{"compound": "Mo₄Co₂CuNi", "space_group": "Pmm2", "method": "HSE", "density of states within about 0.4 eV of the Fermi level [states/eV per atom]": 0.571}